r2SCAN gives an O atom (bonded to 3 Ga; 3.04 Å from the defect) at an O vacancy (charge +2; the missing O was bonded to 1 In and 2 Ga; nearest metals Ga at 1.7 Å, Ga at 1.9 Å, In at 2.2 Å, In at 3.2 Å and Ga at 3.5 Å) in amorphous oxide of In and Ga in the atomic ratio 1:2 (remark: not checked against measurements; a learned potential made the glass; without the cell's charged background, about 0.2 eV higher per unit of positive charge; with the core hole its sign may differ) an O 1s binding energy shift without final-state effects, relative to the O average in the defect-free film of 0.24 eV and an initial-state O 1s core-level shift (CLS) from the same atom's binding energy in the pristine structure of -0.14 eV.